Computed values

[r²SCAN with HSE06 band edges] orthorhombic Ca5Ga2As6 in #55, Ga vacancy defect (v_Ga), in the growth that favours it most (remark: further charges may be stable): formation energy ΔEf with the Fermi level at the center of the bandgap = 1.80 eV